Calculated properties

- Ca2Rh5AlSi2 in P4/mbm: r²SCAN calculated bandgap 0.00 eV
- Y4NiZn3 in P4/mmm: r²SCAN electronic density of states at the Fermi level N(E$_{F}$) 0.75 per eV per atom
- iron iridium gallium silicide Fe$_{4}$Ir$_{2}$GaSi in P-4m2, no. 115: r²SCAN (remark: metallic, and in good metals electrons carry most of the heat) electronic thermal conductivity at 300 K from the Wiedemann–Franz law (PBEsol) 52 W/(m·K), bulk-to-shear modulus ratio 3.55, speed of sound (longitudinal) 4.97 km/s, transverse elastic wave velocity v$_{t}$ 2.25 km/s, average sound speed v$_{avg}$ 2.54 km/s, θ$_{Debye}$ 325 K, κ$_{ph}$,min 0.98 W/(m·K)
- RbK2LuV2O8 in P-3m1: r²SCAN electron mass m* in the basal (ab) plane 1.5 m_0, effective electron mass in the c direction 3.5 m_0